Computed values

(01-12)-oriented beta-SrCN2 surface, N-terminated, with SrC beneath / DFT-r2SCAN / E_surf 0.42 J/m^2
(11-20)-oriented swedenborgite NaBe4SbO7 surface, terminated by half a layer of Be2O4, with NaBe2SbO3 beneath / DFT-r2SCAN / E_surf 1.88 J/m^2
(20-1)-oriented Mg2C3 surface (space group C2/m), C-terminated, with Mg, C and Mg beneath / DFT-r2SCAN / E_surf 0.89 J/m^2
(0001)-oriented La2O2Se surface (space group P-3m1), O-terminated, with La beneath / DFT-r2SCAN / E_surf 0.91 J/m^2
(100)-oriented Lu2Cr2C3 surface (space group C2/m), terminated by half a layer of C, with Lu beneath / DFT-r2SCAN / E_surf 2.20 J/m^2
TmTl (space group Pm-3m), (111) surface, ending in half a plane of Tl over Tm / DFT-r2SCAN / E_surf 0.93 J/m^2
(101)-oriented AgNb3O8 surface (space group Ibam), terminated by half a layer of O, with 2 O beneath / DFT-r2SCAN / E_surf 0.92 J/m^2
(010)-oriented C14H28Cu2O20 surface (space group P-1), terminated by HO (out of H2O), with H (out of H2O) and H beneath / r2SCAN+rVV10 / E_surf 0.29 J/m^2
(13-1)-oriented AgBS2 surface (space group C2/c), S-terminated, with B beneath / r2SCAN+rVV10 / E_surf 0.32 J/m^2
(110)-oriented ullmannite-type IrSbS surface, S-terminated, with Ir beneath / DFT-r2SCAN / E_surf 1.62 J/m^2
CsSbO2 (space group C2/c), (010) surface, ending in Cs over Sb / DFT-r2SCAN / E_surf 0.13 J/m^2
Cs2RbFe(CN)6 (space group P21/c), (001) surface, ending in N (out of CsN) over Cs (out of CsN) and C / DFT-r2SCAN / E_surf 0.19 J/m^2
(111)-oriented rocksalt ScSb surface, terminated by half a layer of Sc, with Sb beneath / r2SCAN+rVV10 / E_surf 1.58 J/m^2
(010)-oriented HfZr2FeCu2Al3 surface (space group Amm2), Zr-terminated, with Cu beneath / DFT-r2SCAN / E_surf 1.97 J/m^2
(101)-oriented Cs2WO4 surface (space group Pnma), O-terminated, with O beneath / DFT-r2SCAN / E_surf 0.30 J/m^2
Hg3Bi4Sb2 (space group P-1), (011) surface, ending in half a plane of Hg over Bi2Sb, pattern: 1 of 2 that end so / r2SCAN+rVV10 / E_surf 0.44 J/m^2
(0001)-oriented SrBi2Te4 surface (space group R-3m), Te-terminated, with Bi beneath / r2SCAN+rVV10 / E_surf 0.15 J/m^2
Ca3AlN3 (space group P21/c), (001) surface, ending in Ca over N / DFT-r2SCAN / E_surf 1.09 J/m^2
(001)-oriented Ba6Mg7F26 surface (space group Immm), Mg-terminated, with 4 F and 3 Ba beneath / DFT-r2SCAN / E_surf 0.69 J/m^2
(100)-oriented Sr2RhN surface (space group P4/mmm), terminated by half a layer of Sr, with SrRhN beneath / r2SCAN+rVV10 / E_surf 0.63 J/m^2
Ta2PtS6 (space group C2/m), (20-1) surface, ending in S over 2 S / r2SCAN+rVV10 / E_surf 0.20 J/m^2
(100)-oriented CaPtSi surface (space group Pnma), terminated by half a layer of Ca, with half a layer of Ca and Si beneath / DFT-r2SCAN / E_surf 1.20 J/m^2
(100)-oriented monoclinic Dy2O3 surface, terminated by half a layer of O, with DyO beneath / DFT-r2SCAN / E_surf 1.30 J/m^2
(110)-oriented zincblende HgSe surface (space group F-43m), HgSe-terminated, with HgSe beneath / r2SCAN+rVV10 / E_surf 0.30 J/m^2